p(2×2)-O/Ir(111) (0.25 ML, fcc hollow), O atom (bonded to S) of intact adsorbed SOCl2, coverage 0.98 per nm² by RPBE ΔSCF on r²SCAN+rVV10 geometries (remark: not checked against measurements; at best metastable, as a reacted form is lower) -> core-level O 1s binding-energy shift (relative to O bonded to S in gaseous SOCl2, after adding the adsorbate-free surface's work function) -2.81 eV
bare, unpassivated (100) TiN, C atom (bonded to 3 H and C; one of 4 alike) of intact adsorbed Si(OEt)4, coverage 0.86 per nm² by r²SCAN ΔSCF on r²SCAN+rVV10 geometries (remark: not checked against measurements) -> initial-state part of the C 1s shift (relative to C bonded to 3 H and C in gaseous Si(OEt)4, after adding the adsorbate-free surface's work function) 0.44 eV
InGaZnO$_{4}$ (P2/m), Hf–Li defect pair (Hf$_{\mathrm{In}}$–Li$_{\mathrm{Zn}}$), Ga and Zn ordered in rows, charge +1, spin 1/2, on the In site with 6 O at a mean 2.19 Å, about C1 symmetry, nucleus: Ga with 5 O at 1.86 to 2.11 Å, 1.97 Å from the atom with the most spin, the higher in isotropic coupling's size of 2 such by DD-PBE0 on HSE06 geometries (remark: the isotropic part lacks core polarization) -> isotropic ⁶⁹Ga hyperfine coupling a -65.5 MHz, axial ⁶⁹Ga hyperfine coupling b (A∥ = a + 2b) -1.03 MHz
pristine (110) face of NiAl, ordered monolayer of the thiol C12H23F3S (R-SH → RS* + ½ H2, R = 12,12,12-trifluorododecyl), 2.89 molecules per nm², 1 per cell by optB88-vdW on rev-vdW-DF2 geometries (remark: not checked against measurements) -> reaction energy per molecule (from the uncoated surface and the gas, negative if favourable) -2.58 eV
Nd-doped polar orthorhombic ZrO$_{2}$ (Pca2₁) with Nd on 6.25% of cation sites and charge-compensating vacancies on 1.56% of O sites, (111) film at +2% biaxial strain, one quasi-random Zr30Nd2O63 cell, single domain, axis 1 the long one and 3 along the polarization as counted from fluorite by r²SCAN+rVV10 (remark: not checked against measurements) -> elastic constant C44 74 GPa, elastic constant C55 55 GPa, elastic constant C66 87 GPa
gaseous Si(OMe)3(acac)⁻, doublet, anion of: (acetylacetonato)trimethoxysilane by ωB97X-D3(BJ) -> shortest Si-O distance (center to ligand) 1.682 Å, longest Si-O distance (center to ligand) 1.799 Å, smallest O-Si-O angle 84 degrees, largest O-Si-O angle 175 degrees
regular Si-Si bond with added H and OH near the interface of SiO2 on Si(001) (model 3), 1.6 Å into the Si from interface 1 by DFT-r2SCAN (remark: one site in one model; a lower structure may be missing; its rebonding leaves an atom further out short of a bond; its depth differs with its charge; not checked against measurements) -> binding energy (positive if bound) relative to a free H atom and a free OH radical (charge +1 before and after) 6.28 eV
Ru (P6$_{3}$/mmc), ordered alloy with Ti on 1 of 16 Ru sites, neutral Ru15Ti cell of symmetry P-6m2, in tension along [0001], other stresses relaxed by DFT-r2SCAN (remark: run without spin, though a magnetic state lies lower at the highest stress) -> strain energy (at 1% tensile strain) 2.2 meV/atom, strain energy (at 2.5% tensile strain) 13.3 meV/atom, strain energy (at 5% tensile strain) 50.3 meV/atom, strain energy (at 7.5% tensile strain) 106.5 meV/atom, strain energy (at 10% tensile strain) 176.6 meV/atom, strain energy (at 12.5% tensile strain) 251.6 meV/atom
single Mn adatom at a close-packed step of Au(100) by transition-state theory on RPBE with r²SCAN+rVV10's prefactor (remark: the same calculation in r2SCAN+rVV10 missed its lab check on barriers; the prefactor is assumed, and may be tenfold off) -> rate per path of descending the step by exchange (25 °C) 5.6e+10 s⁻¹, rate per path of descending the step by exchange (100 °C) 1.3e+11 s⁻¹
amorphous In-Zn oxide (In:Zn = 5:1), O atom (bonded to 3 In and 1 Zn; 3.86 Å from the defect) at an O vacancy (charge +2; the missing O was bonded to 3 In; nearest metals In at 1.9 Å, In at 2.0 Å, In at 2.2 Å, In at 3.7 Å and In at 3.9 Å) by DFT-r2SCAN (remark: not checked against measurements; a learned potential made the glass; without the cell's charged background, about 0.2 eV higher per unit of positive charge; with the core hole its sign may differ) -> initial-state O 1s binding-energy shift (relative to its element's mean in the defect-free film) -0.03 eV, initial-state O 1s binding-energy shift (relative to the same atom without the defect) 0.02 eV
CaAg$_{2}$ (Imma) by DFT-r2SCAN (remark: not checked against measurements) -> electron-phonon coupling constant λ 0.191, transport electron-phonon coupling constant λ_tr (along a) 0.170, transport electron-phonon coupling constant λ_tr (along b) 0.203, transport electron-phonon coupling constant λ_tr (along c) 0.176, logarithmic average phonon energy ω_log 8.98 meV
gaseous RhF(OH), name: fluoro(hydroxo)rhodium by G0W0@ωB97X-D3(BJ)//ωB97X-D3(BJ) (remark: not checked against measurements) -> binding energy of occupied level 7 (counted from the highest, with levels of like energy grouped) 12.4 eV, binding energy of occupied level 8 (counted from the highest, with levels of like energy grouped) 13.5 eV, binding energy of occupied level 9 (counted from the highest, with levels of like energy grouped) 13.8 eV, binding energy of occupied level 10 (counted from the highest, with levels of like energy grouped) 14.8 eV, binding energy of occupied level 11 (counted from the highest, with levels of like energy grouped) 15.2 eV, binding energy of occupied level 12 (counted from the highest, with levels of like energy grouped) 15.5 eV
substitutional Zr impurity at a lattice site 2.5 Å beneath the (110) surface of Cu by BEEF-vdW on rescaled rev-vdW-DF2 geometries (remark: the same calculation in rev-vdW-DF2 missed its lab check on pure metals) -> substitution energy (Zr taken from solid Zr, Cu returned to solid Cu) 0.17 eV, segregation energy (from the like site 3.7 Å deep, negative if this site is favored) -0.28 eV
Rh(CH2CHCHCH2)Cp adsorbed on Rh(100) by detailed balance with unit sticking on r²SCAN+rVV10//rev-vdW-DF2 (remark: the same calculation in rev-vdW-DF2 missed its lab check on binding energies; an adsorbate's ring lies on the surface, and has nearly left its metal) -> log10 of the desorption rate constant in s⁻¹ (200 °C) -32.2, log10 of the desorption rate constant in s⁻¹ (300 °C) -23.4, log10 of the desorption rate constant in s⁻¹ (400 °C) -17.3
amorphous oxide of Ga and Zn in the atomic ratio 1:5, O atom (bonded to 1 Ga and 2 Zn; 2.98 Å from the defect) at an O vacancy with one H 2.8 Å away (charge -1; as H on metal; the missing O was bonded to 1 Ga and 2 Zn; the metals nearest to the vacant site are Zn at 1.5 Å, Ga at 1.6 Å, Zn at 1.9 Å, Zn at 3.2 Å and Zn at 3.5 Å) by LAK on r²SCAN geometries (remark: such values missed their lab check; a learned potential made the glass; metals trap two of the electrons, and in HSE06 such forms are almost never as stable as charge +1) -> quadrupole coupling C_Q of ¹⁷O 4.33 MHz
bilayer of MoSSe (S-Mo-Se from the bottom) over MoSSe (Se-Mo-S from the bottom) at the stacking midway between AbA BcB and AbA CaC, at +4% biaxial strain, sites lettered from the bottom, anions in capitals by rev-vdW-DF2 (remark: not checked against measurements; sensitive to the choice of valence shells) -> energy relative to AbA BcB stacking 19.93 meV per unit cell, interlayer spacing between the facing atomic planes 3.037 Å
α-Ga$_{2}$O$_{3}$ (R-3c) with a 3.12% Si fraction on the Ga sublattice (1.3×10²¹ cm⁻³), periodic array of neutral dopants, at the undoped r2SCAN lattice, no spin-orbit coupling by LAK on r²SCAN geometries (remark: the same calculation in HSE06 missed its lab check) -> theoretical change in the band gap on doping (between the host-like band edges) -0.066 eV
rutile TiO$_{2}$, Ga–vacancy defect pair (Ga$_{\mathrm{Ti}}$–v$_{\mathrm{O}}$), charge 0, spin 1/2, about C1 symmetry, nucleus: Ti with 6 O at 2.00 to 2.02 Å, with the most spin by PBEsol on HSE06 geometries (remark: not checked against measurements; the defect's images may have set the spin's place) -> quadrupole coupling eQVzz/h of ⁴⁷Ti 14.7 MHz
bare Mo(110) slab, C atom (bonded to 3 H and C; one of 2 alike) of intact adsorbed Hf(MeCp)2Me(OMe), coverage 0.65 per nm² by PBEsol ΔSCF on r²SCAN+rVV10 geometries (remark: not checked against measurements; partly dissociated, with a bond stretched by over 18%; at best metastable, as a reacted form is lower) -> core-level C 1s binding-energy shift (relative to C bonded to 3 H and C in gaseous Hf(MeCp)2Me(OMe), after adding the adsorbate-free surface's work function) -0.74 eV
tetragonal SrTiO3 (I4/mcm), Al on Ti's site next to interstitial H, charge 0, atom: Al with 6 O at 1.86 to 1.95 Å, part of the defect by HSE06 ΔSCF on r²SCAN geometries (remark: such values missed their lab check, which had only other elements) -> core-level Al 2p binding-energy shift (relative to Al on Ti's site at charge -1) 0.08 eV
gaseous NiH(dmamp), name: (1-dimethylamino-2-methyl-2-propoxo)hydridonickel by ωB97M-V//ωB97X-D3(BJ) (remark: spin-contaminated) -> change in the cation's energy on relaxing from the neutral's geometry -0.57 eV
planar-constrained layered hexagonal phase of Al$_{0.75}$Sc$_{0.25}$N with 8.33% of the cations replaced by Ti and 8.33% of the anions by C, stress-free, one quasi-random Al32Sc12Ti4C4N44 cell by HSE06 on r²SCAN+rVV10 geometries (remark: this method missed its lab check) -> theoretical band gap (counting any defect levels) 2.07 eV
A-La$_{2}$O$_{3}$, Ge–vacancy defect pair (Ge$_{\mathrm{La}}$–v$_{\mathrm{La}}$), charge -1, spin 1/2, about C1 symmetry, nucleus: O with 4 La at 2.37 to 2.48 Å, 2.78 Å from the atom with the most spin by DFT-HSE06 (remark: this charge is never the stable one) -> principal ¹⁷O hyperfine value (smallest in size) 1.17 MHz, principal ¹⁷O hyperfine value (middle in size) 1.25 MHz, principal ¹⁷O hyperfine value (largest in size) -27.0 MHz, core-polarization part of the isotropic ¹⁷O hyperfine coupling 8.00 MHz
GaSb (F$\bar{4}$3m), Be on Ga's site at the Ga core of the 30° Shockley partial, Burgers vector 1/6⟨112⟩, line along ⟨110⟩, glide plane (111), core structure: glide set, with its core atoms paired along the line, one defect per 17.3 Å of line by DFT-r2SCAN (remark: this method missed its lab check in Si; includes the potential of a charged line, which depends on the cell) -> binding energy to the dislocation (positive if they attract, Fermi level 0.09 eV above the valence band) -0.08 eV, binding energy to the dislocation (positive if they attract, Fermi level 0.36 eV above the valence band) -0.08 eV
chlorinated α-Al2O3(0001), with 5.1 terminal Cl and 5.1 bridging OH per nm², reaction O-H* + Zr(NMe2)4 → O-Zr(NMe2)3* + HNMe2 (first ligand exchange), 1.37 nm² cell by r²SCAN+rVV10 (remark: this method missed its lab check on barriers; a higher saddle may lie on the way; a lower path may exist) -> activation barrier (from an intermediate) 3.55 eV, transition-state energy (relative to the separated reactants) 0.90 eV, reverse barrier (from an intermediate) 2.81 eV
2×1 reconstruction of the clean Ge(001) surface, reaction B2H6(g) → BH3* + BH3* (dissociative adsorption; the two halves go to neighbouring atoms of two dimers in one row) at whichever two nearby dimer atoms give the lowest path (bare Ge and bare Ge), 2.56 nm² cell by HSE06-D3(BJ)//r²SCAN+rVV10 (remark: not checked against measurements) -> adsorption energy before reaction (negative if bound) -0.43 eV, reaction energy (from the separated reactants to the product) -0.09 eV, reaction energy (from the separated reactants to the product, at the best site found) -0.41 eV
amorphous oxide of Ga and Zn in the atomic ratio 2:1, O atom (bonded to 2 Ga and 1 Zn; 3.56 Å from the defect) at interstitial H (charge +1; as a hydroxyl; nearest metals Ga at 2.3 Å, Ga at 2.4 Å, Ga at 2.6 Å, Ga at 3.3 Å and Ga at 3.3 Å) by HSE06 on r²SCAN geometries (remark: such values missed their lab check; a learned potential made the glass) -> quadrupole coupling C_Q of ¹⁷O 4.28 MHz
interstitial oxygen near the interfaces of a HfO$_{2}$/SiO$_{2}$ bilayer dielectric on Si(110), 1.1 Å into the amorphous SiO2 from interface 1, the upper (110) face of Si against SiO2, bonded to 2 Si at charge 0, bonded to 2 Si at charge -2 by TASK (remark: one site in one model; shallow levels aren't counted; the defect moves or rebonds away from this site) -> stable charge across the gap of Si 0.00 e
amorphous In-Ga oxide (In:Ga = 2:1), Ga atom (bonded to 5 O; 3.33 Å from the defect) at an O vacancy holding one H (charge +1; as H on metal; the missing O was bonded to 1 In and 2 Ga; nearest metals In at 1.6 Å, Ga at 1.9 Å, Ga at 3.2 Å, In at 3.2 Å and Ga at 3.3 Å) by HSE06 on r²SCAN geometries (remark: such values missed their lab check; a learned potential made the glass; includes a lasting rearrangement of the glass) -> quadrupole coupling C_Q of ⁷¹Ga -18.2 MHz
gaseous AlMe(OMe), name: methoxo(methyl)aluminium by binary-encounter-Bethe (BEB) theory on G0W0 levels//ωB97X-D3(BJ) (remark: not checked against measurements) -> electron energy at the peak of the ionization cross section 70 eV
reaction WH2Cp2* → WH2(cyclo[CCHCHCHCH])(Cp)* + H* on W(110) by harmonic transition-state theory on r²SCAN+rVV10//rev-vdW-DF2 (remark: the same calculation in rev-vdW-DF2 missed its lab check on barriers; an adsorbate's ring lies on the surface, and has nearly left its metal; it probably has a faster way to split) -> log10 of the forward rate constant in s⁻¹ (200 °C) 6.0, log10 of the forward rate constant in s⁻¹ (300 °C) 7.3, log10 of the forward rate constant in s⁻¹ (400 °C) 8.3, log10 of the backward rate constant in s⁻¹ (300 °C, per site at unit coverages) -1.4
(101) surface of α-cristobalite SiO$_{2}$ with 4.9 Q³ silanols per nm², reaction O-AlMe2* + tBuOH → O-AlMe(OtBu)* + CH4 (co-reactant's ligand exchange; following O-H* + AlMe3 → O-AlMe2* + CH4; the grafted Al is bonded to one O and one OH of the surface), 1.63 nm² cell by HSE06-D3(BJ)//r²SCAN+rVV10 with a ωB97M-V cluster correction (remark: not checked against measurements) -> adsorption energy before reaction (negative if bound) -1.11 eV, reaction energy (from the separated reactants to the separated products) -1.17 eV, reaction energy (from the separated reactants to the adsorbed products, before desorption) -1.47 eV, desorption energy of the gaseous product 0.30 eV